First-principles data

| Crystal | Case | Method | Remark | Result |
|---|---|---|---|---|
| O vacancy close to the o-Hf<sub>0.5</sub>Zr<sub>0.5</sub>O<sub>2</sub>(100)/a-SiO<sub>2</sub> heterointerface | interface 2 + 1.8 Å into o-Hf<sub>0.5</sub>Zr<sub>0.5</sub>O<sub>2</sub>, 1 hafnium + 2 zirconium neighbours | hybrid DFT (HSE06) | one site in one model; not converged with the cell's size; this method missed its lab check | effective correlation energy U (charge +1) 0.24 eV |
| extra H atom at an interstitial site near the amorphous HfO<sub>2</sub>/amorphous SiO<sub>2</sub> interface | within amorphous SiO<sub>2</sub>, 0.8 Å off interface 1, attached to 1 O in charge state q = +1, to 1 Hf in charge state q = -1 | DFT (r2SCAN) | one site in one model; includes a wider rearrangement of the stack; the H stays a proton, with its electrons on the stack's own atoms; not converged with the cell's size; the same calculation in HSE06 missed its lab check | effective correlation energy U (charge 0) -2.51 eV |
| O vacancy near the nitrided SiO<sub>2</sub>/4H-SiC interface (polar faces) | depth 2.3 Å in a-SiO<sub>2</sub> from interface 2, C-face 4H-SiC(000-1)/nitrided SiO<sub>2</sub>, site bound to 2 Si | TASK | one site in one model; not converged with the cell's size; the same calculation in HSE06 missed its lab check | effective correlation energy U (charge +1) -1.08 eV |
| nitrogen incorporated in place of oxygen in a low-density amorphous InGaZnO<sub>4</sub> network (mass density 4.75 g/cm³) | O site originally coordinated by two Ga (1.84, 2.02 Å), one In (2.25 Å) and one Zn (2.35 Å) | DD-PBE0 | a learned potential made the glass; not checked against measurements, and a related check on crystals missed; a single hole may be bound too weakly; one site in one model | effective correlation energy U -0.02 eV |
| O-site N dopant in amorphous InGaZnO (In/Ga/Zn = 1/1/2) | O position, pre-defect bond distances (Å): 1.98 (Zn), 2.11 (In), 2.13 (Zn), 2.21 (In) | DFT (r2SCAN) | a learned potential made the glass; not checked against measurements, and a related check on crystals missed; a single hole may be bound too weakly; one site in one model | effective correlation energy U -0.07 eV |
| N_O in amorphous In-Ga oxide (In:Ga = 2:1) | O site originally coordinated by Ga (1.83 Å) and two In (2.11 and 2.19 Å) | DD-PBE0 | a learned potential made the glass; not checked against measurements, and a related check on crystals missed; a single hole may be bound too weakly; one site in one model | effective correlation energy U 0.59 eV |
| self-trapped holes (a peroxide at charge +2) in amorphous In-Ga oxide (In:Ga = 1:1) | on atoms within a few Å of an O site at the top of the valence band, originally bonded to Ga at 1.82 Å, Ga at 1.88 Å, In at 2.26 Å | HSE06 (relaxed in HSE06) | a learned potential made the glass; not checked against measurements, and a related check on crystals missed; one site in one model | effective correlation energy U -0.50 eV |
| extra O atom at an interstitial site near the amorphous HfO<sub>2</sub>/amorphous InGaZn<sub>4</sub>O<sub>7</sub> interface | on the a-HfO<sub>2</sub> side, 1.2 Å from interface 1, bonds: 2 O at charge +2, 2 Hf and 1 Zn at charge -2 | TASK | one site in one model; includes a wider rearrangement of the stack; the defect moves or rebonds away from this site; the same calculation in HSE06 missed its lab check | effective correlation energy U (charge -1) -0.06 eV |
| oxygen vacancy near the a-Al<sub>2</sub>O<sub>3</sub>/a-In<sub>3</sub>GaZn<sub>2</sub>O<sub>8</sub> interface | interface 2, depth 4.2 Å into a-Al<sub>2</sub>O<sub>3</sub>, 3 aluminum neighbors | TASK | one site in one model; not converged with the cell's size; an unsure charge correction; a lower structure may be missing; the same calculation in HSE06 missed its lab check | effective correlation energy U (charge +1) -0.59 eV |
| SiO<sub>2</sub>/GaN(1-100) interface with a nearby oxygen vacancy | 0.7 Å deep in the a-SiO<sub>2</sub> layer measured from interface 2, bonded to 1 Ga and 1 Si | hybrid DFT (HSE06) | one site in one model; not converged with the cell's size; this method missed its lab check | effective correlation energy U (charge +1) -0.82 eV |
| an interstitial O2 molecule in amorphous In-Ga-Zn oxide (In:Ga:Zn = 4:2:3) | at a site beside a void where it rests at charge 0 as a triplet O2 molecule, with O bonded to no metal, and O bonded to In at 2.59 Å | HSE06 (relaxed in HSE06) | a learned potential made the glass; not checked against measurements, and a related check on crystals missed; one site in one model; includes a lasting rearrangement of the glass | effective correlation energy U 0.47 eV |
| an O vacancy near the interface of Al2O3 on Si(001) | 1.4 Å into the amorphous Al2O3 from interface 1, the upper (001) face of Si against Al2O3, at a site bonded to 2 Al + 1 Si | hybrid DFT (HSE06) | one site in one model; a nearby site is lower; a lower state of another sort isn't counted; a lower structure may be missing; this method missed its lab check | effective correlation energy U (charge +1) 0.66 eV |